Calculated properties

crystal  symmetry  system  functional  bulk modulus [GPa]
CdPtSn  F-43m  -  PET-MAD-S 1.6 (machine-learned potential)  98
ZrWSe4  P2/m  -  r²SCAN+rVV10  40
ScHfP2  R-3m  -  PET-OMAD-S (machine-learned potential)  126
Ba2ZrPdO6  Fm-3m  -  PBEsol  167
Ti2PtPd  Cmmm  -  PBEsol  199
ScHf4Ti  Amm2  -  PET-OMAD-S (machine-learned potential)  88
ordered Ga0.5Al0.5As  Pmm2  -  r2SCAN  75
ordered Ba0.5Sr0.5Cl2  P4/nmm  superlattice period 2 + 2  PBEsol  36